DFT results

* adsorbed O₂ on Si/Ti-terminated Ti₅Si₃(0001): r2SCAN+rVV10//rev-vdW-DF2 (remark: the same calculation in rev-vdW-DF2 missed its lab check on binding energies; run without spin, with rev-vdW-DF2's change with spin added; the program warned about an electronic state; some starts fell apart, so it may be short-lived) ΔG of adsorption at 200 °C and a pressure of 10 Pa, harmonic adsorbate model -1.05 eV, ΔG of adsorption at 300 °C and a pressure of 10 Pa, harmonic adsorbate model -0.80 eV, ΔG of adsorption at 400 °C and a pressure of 10 Pa, harmonic adsorbate model -0.56 eV
* m-hafnia, pair made of an O monovacancy and an In substitutional on Hf, charge 0, spin 1/2, on the O site with 3 Hf at a mean 2.08 Å, about C1 symmetry, nucleus: Hf with 6 O at 2.03 to 2.16 Å, 3.86 Å from the atom with the most spin: HSE06 hybrid DFT (remark: this charge is never the stable one; the isotropic part lacks core polarization) hafnium-177 hyperfine interaction tensor eigenvalue closest to zero 52.4 MHz, principal component of A(¹⁷⁷Hf) with the second-largest magnitude 54.5 MHz, largest-magnitude principal value of the ¹⁷⁷Hf hyperfine tensor 71.4 MHz
* a free-standing (010) film of 6 cation layers cut from polar orthorhombic (Pca21) ZrO2, polar axis c, with 1 × (O replaced by 2 Cl) on each face per 27 Å² cell: HSE06 on r2SCAN+rVV10 geometries (remark: not checked against measurements; the k-mesh can miss a band edge) mean IE of the two faces 8.47 eV, electron affinity averaged over both surfaces 4.25 eV, calculated bandgap (counting any surface states) 4.22 eV
* Na on W's site in free-standing monolayer 2H-WS2: rev-vdW-DF2 (remark: not checked against measurements) ΔHf of the neutral defect from bcc Na and bcc W 5.05 eV
* bare TiN(100), reaction Zr(NMe2)4 → C8H23N4Zr* + H* (by C-H scission, on the surface's metal atoms; Zr(NMe2)4 = tetrakis(dimethylamido)zirconium) at a full inhibitor layer of aniline (bound by aniline → C6H6N* + ½ H2; 4.5 per nm²), 1.78 nm² cell, gas at 10 Pa: transition-state theory on rev-vdW-DF2//r2SCAN+rVV10 (remark: not checked against measurements; a higher saddle may lie on the way; an unconfirmed saddle; with estimated vibrations) log10 of the back-reaction rate constant in s⁻¹ at 250 °C 6.9, log10 of the reactive sticking coefficient at 250 °C -36.1
* short-circuited Rh(001)/PbTiO₃(001)/Rh(001) capacitor with a tetragonal P4mm film, 17 cation planes thick, ending in TiO2, fcc Rh strained to fit the film, abrupt single-domain model: spin-polarized r2SCAN+rVV10 on geometries relaxed without spin (remark: the same calculation in HSE06 missed its lab check; carriers spilled into the film in r2SCAN+rVV10, so barriers and fields reflect a pinned band edge, not the interface) electron Schottky barrier height with polarization pointing away from the interface 0.67 eV, electron barrier Φe at the interface with positive bound polarization charge -0.36 eV, hole barrier Φh at the interface with negative bound polarization charge 1.32 eV, hole Schottky barrier height with polarization pointing toward the interface 2.35 eV
* (001)-oriented TiO₂/SnO₂ superlattice in the rutile structure, 3/3 cation-layer stacking, stress-free: GGA-PBEsol (remark: not checked against measurements) reaction energy for formation from 0.5 TiO₂ (rutile) + 0.5 SnO₂ (rutile) 80.6 meV per formula unit
* bare ruthenium(0001), reaction [CH3O3S]* + Ru(EtCp)2 → EtCp* + [CH3O3S]Ru(EtCp)* (Ru(EtCp)2 = bis(ethylcyclopentadienyl)ruthenium) at a full inhibitor layer of methanesulfonic acid (bound by MeSO3H → CH3SO3* + ½ H2; 5.7 per nm²), less one molecule per cell,, at a gas pressure of 10 Pa, in a 1.57 nm² simulation cell: transition-state theory on r2SCAN+rVV10 (remark: not checked against measurements; from a constrained structure, not a true saddle; with estimated vibrations) log10(ν / s⁻¹) of the reaction out of the adsorbed state at 250 °C 12.8, log k (base 10, k in s⁻¹) for the surface reaction from the adsorbed state at 250 °C -59.5
* hydrogenated amorphous silicon carbonitride (SiCN:H) with 21% H (modelled as Si46N32C26H28), reaction Si-N + H2O → Si-OH + H-N of one molecule with one Si-N bond, at one 1.79 Å bond picked as typical, with the attacked Si bonded to 3 N and 1 C, and the leaving N to 3 Si at angles of 116° and 120° to the bond: r2SCAN on r2SCAN+rVV10 geometries (remark: barely checked against measurements; the glass is a bond-switching model; this glass's gap and easiest reactions may be those of defects; probably about 0.2 eV too low, to judge by coupled cluster on molecules; the attacked bond doesn't fully break; a higher saddle may lie on the way) transition state energy ETS (referenced to the free gas and pristine glass) 1.66 eV, transition-state energy above the molecule's lowest state beside the bond 2.00 eV
* gas-phase silylation TiCpCl3 + SiH4 → Ti(SiH3)Cl3 + CpH: transition-state theory with Eckart tunneling on ωB97M-V//ωB97X-D3(BJ) (remark: not checked against measurements) log10 of the fraction of collisions leading to reaction at 100 °C (high-pressure limit) -42.7, log10 of the fraction of collisions leading to reaction at 200 °C (high-pressure limit) -34.7, log10 of the fraction of collisions leading to reaction at 300 °C (high-pressure limit) -29.4, log10 of the fraction of collisions leading to reaction at 400 °C (high-pressure limit) -25.7
* reaction AlH(N(CH3)2)2* → AlH(N(CH3)2)* + N(CH3)2* on Al/Sc-terminated Al3Sc(111): optB88-vdW//rev-vdW-DF2 (remark: this method puts whole depositions too far uphill) ΔE_rxn (species adsorbed separately) 0.22 eV
* zinc at a coherent Σ3 (111)[11̄0] twin boundary in face-centered cubic copper, substituted for Cu, areal solute concentration 6.02 atoms/nm²: r2SCAN + Landauer transport (remark: this method missed its lab check on pure metals' clean boundaries; the solute hardly binds there; the solute's site lies off the boundary plane; may not be converged) solute-induced increase in specific grain boundary resistance 0.021 fΩ m², Sharvin-corrected specific resistance 0.0462 fΩ m², average electron reflection coefficient 4.90 %, Landauer conductance divided by cross-sectional area 1.061 ×10¹⁵ S/m²
* wurtzite GaN with Lu on 33.3% of the cation sites, (0001) film at +1% biaxial strain, one quasi-random Ga32Lu16N48 cell: GGA-PBEsol (remark: the same calculation in r2SCAN+rVV10 missed its lab check) ε∞ (E ⊥ c) 6.38, high-frequency dielectric constant parallel to the c axis 6.57
* gas-phase reaction Al(CH3CH(CH3)O)(CH3)2 + Si(O)(OSiH3)3 → Al(CH3CH(CH2)O)(CH3)2 + Si(OH)(OSiH3)3, second reactant: a molecular model of a non-bridging oxygen, which is an Si-O radical; surface modeled: silica: CCSD(T)//ωB97X-D3(BJ) (remark: not checked against measurements; the pair has a much lower bound form, so the molecule may stay on the site instead) ΔH_rxn at 298 K -85.6 kJ mol⁻¹
* the reaction Ru(cyclo[C(CHCH3)CHCHCHCH])* → Ru* + cyclo[C(CHCH3)CHCHCHCH]* on Al-terminated RuAl(100) precovered with 7.4 Al per nm², 1.07 nm² cell: r2SCAN+rVV10//rev-vdW-DF2 (remark: the same calculation in rev-vdW-DF2 missed its lab check on clean surfaces' barriers; an adsorbed state may be short-lived; a lower path, on which other bonds change too, may exist; only an estimate, as no saddle converged) transition-state energy relative to the separately adsorbed products 1.06 eV
* IGZO (space group P2/m, #10), N substitutional on O, Ga and Zn ordered in rows, charge +4, C1 symmetry, local vibrational mode: the highest of 3 found about its light atoms: HSE06 at r2SCAN's lattice (remark: its lab check passed, but had no case like this; further local modes may be missing) harmonic vibrational wavenumber 1189 cm-1
* gas-phase reaction Ti(C5Me5)(NH2)3 → Ti(C5Me5)(NH2)2 + NH2: ωB97M(2)//PBE0-D3(BJ) (remark: not checked against measurements) bond strength as the dissociation enthalpy at T = 298 K 334.3 kJ mol⁻¹
* S⁻ formation from gas-phase AuS by electron attachment with loss of atomic Au: ωB97M-V//ωB97X-D3(BJ) (remark: not checked against measurements; includes a large, rough spin-orbit shift) thermodynamic threshold energy at 0 K 0.53 eV
* amorphous In-Ga oxide (In:Ga = 1:1), O atom (bonded to 1 In and 2 Ga; 3.18 Å from the defect) at an O vacancy holding one H (charge -1; as H on metal; the missing O was bonded to 1 In and 2 Ga; nearest metals Ga at 1.9 Å, Ga at 2.1 Å, In at 2.2 Å, In at 3.5 Å and Ga at 3.7 Å): LAK on r2SCAN geometries (remark: such values missed their lab check; a learned potential made the glass; metals trap two of the electrons, and in HSE06 such forms are almost never as stable as charge +1) ¹⁷O QCC (C_Q) 4.19 MHz
* a (111) superlattice of perovskite SrTiO3 and SrZrO3, 1 and 1 cation planes in turn, stress-free, space group P21/c: r2SCAN+rVV10 (remark: not checked against measurements) average distance from Sr to its bonded neighbors 2.727 Å, shortest Sr–ligand distance 2.540 Å, Sr effective coordination number 9.7, largest deviation of Sr from its ideal lattice site 0.09 Å, average distance from Zr to its bonded neighbors 2.083 Å, shortest Zr–ligand distance 2.082 Å
* near-interface Si dangling-bond defect backed by one Si and two O in SiO₂ on Si(111), 1.4 Å into the amorphous SiO2 from interface 1, total charge 0, reaction: Si• + NH3 → Si-NH2 + H: r2SCAN+rVV10 (remark: one path at one site in one model; the released atom ends up bonded, not free; an end point may not be fully relaxed; the path dips below its end; not checked against measurements) energy of the reaction-path end point relative to the neutral dangling bond and NH₃ at infinite separation -1.02 eV
* an O vacancy near the interface of Si4O5N2 on Si(001), 0.3 Å into the amorphous Si4O5N2 from interface 1, total charge 0, reaction: Si-Si + H2 → Si-H + H-Si: r2SCAN+rVV10 (remark: one path at one site in one model; not checked against measurements) EIS − E(site⁰) − E(H₂, gas) 0.47 eV, TS energy referenced to the separated reactants, neutral site and gas-phase H₂ 1.88 eV, final-state energy relative to the isolated neutral site and gas-phase H₂ -0.31 eV
* Rh(acac)(CO)2 adsorbed on Rh(111) precovered with 10.2 O per nm², 1.57 nm² cell, acac: acetylacetonate: rev-vdW-DF2 longest C-C bond length in the adsorbate 1.50 Å, Rh–O bond distance in the adsorbate 2.03 Å, maximum C–O bond distance in the adsorbate 1.29 Å, Rh–C bond distance in the adsorbate 1.86 Å
* amorphous phase of In-Ga-Zn-O with 1:2:1 cation stoichiometry, O atom (bonded to 1 In and 2 Ga; 3.93 Å from the defect) at interstitial H (charge -1; as a hydroxyl; nearest metals Zn at 2.5 Å, Zn at 2.5 Å, Zn at 2.5 Å, Ga at 3.2 Å and Ga at 3.2 Å): HSE06 on r2SCAN geometries (remark: such values missed their lab check; a learned potential made the glass; metals trap two of the electrons, and in HSE06 such forms are almost never as stable as charge +1; includes a lasting rearrangement of the glass) ¹⁷O QCC (C_Q) 5.79 MHz
* gas-phase dissociative electron attachment e⁻ + HfPh(OMe)3 → Hf(OMe)3 + Ph⁻: r2SCAN-D4//ωB97X-D3(BJ) (remark: not checked against measurements) thermodynamic threshold energy at 0 K 2.71 eV
* transfer of one chlorine atom from SiClN(C(CH₃)(NCH₃))(CH₃)* to the Si-terminated (011) face of RhSi (MnP structure, b < a < c) to leave SiN(C(CH₃)(NCH₃))(CH₃)*: optB88-vdW//rev-vdW-DF2 (remark: the same calculation in rev-vdW-DF2 missed its lab check; the saddle has no imaginary mode on a rigid slab) activation energy from the adsorbed reactant 0.30 eV
* an isolated pair of neutral Ca and Re atoms, lowest electronic state found, relative to the separate atoms: scalar-relativistic PBE0 (remark: not checked against measurements) V(r = 0.3 Å) 8537.3 eV, V(r = 0.35 Å) 5705.0 eV, V(r = 0.4 Å) 3918.6 eV, V(r = 0.45 Å) 2745.7 eV, V(r = 0.5 Å) 1972.0 eV, V(r = 0.6 Å) 1088.6 eV
* clean Si(001)-(2×1) whose top two atomic layers are Ge, reaction SiH2Cl2(g) → SiHCl2* + H* (dissociative adsorption) at the two atoms of one dimer (bare Ge and bare Ge), slab model with a 2.36 nm² lateral cell: HSE06-D3(BJ)//r2SCAN+rVV10 (remark: r2SCAN+rVV10 missed its lab check on barriers) energy barrier measured from the adsorbed state 0.68 eV, transition state energy with respect to the isolated reactants 0.06 eV, reverse activation barrier Ea(rev) 1.88 eV, overall energy barrier (largest rise from any state to a later one) 0.68 eV
* single Sc atom on suspended monolayer h-BN with a six-atom nanopore (one ring missing), 6 rim atoms each saturated by one H: RPBE on r2SCAN+rVV10 geometries (remark: not checked against measurements) through-sheet diffusion barrier from where the atom lands 0.43 eV
* gaseous RuMeF2, name: difluoro(methyl)ruthenium: binary-encounter-Bethe (BEB) theory on Hartree-Fock orbitals with an ωB97M-V threshold (remark: not checked against measurements; Hartree-Fock's electronic state may differ from DFT's) electron-impact ionisation rate coefficient for Maxwellian electrons at kT = 2 eV 8.2e-17 m³/s, electron-impact ionisation rate coefficient for Maxwellian electrons at kT = 3 eV 8.5e-16 m³/s, electron-impact ionisation rate coefficient for Maxwellian electrons at kT = 5 eV 7.1e-15 m³/s, electron-impact ionisation rate coefficient for Maxwellian electrons at kT = 10 eV 4.6e-14 m³/s
* silicon, interstitial Cu, spin-polarized, total moment 0 μB at charge state +1 and 1 μB at charge state 0: HISS (remark: depends on the cell's size; this method missed its lab check) (0/+) donor level above the valence band 1.32 eV, (0/+) donor level below the conduction band 0.10 eV; vs observed: Si (Fd-3m): defect level below the conduction band 0.15 eV (for Cu, donor, interstitial Cu)
* decomposition of the ZnCl adsorbate to Zn and Cl adatoms on nickel (111): harmonic transition-state theory on rev-vdW-DF2 (remark: this method missed its lab check on barriers) log10 k_fwd (s⁻¹) at 200 °C 10.1, log10 k_fwd (s⁻¹) at 300 °C 10.4, log10 k_fwd (s⁻¹) at 400 °C 10.7, log10 of the reverse reaction rate per site in s⁻¹ at unit coverages and 300 °C 9.2